r²SCAN gives Mg3CdZn2Te6 (space group Cm) a formation energy per atom of -0.80 eV atom⁻¹.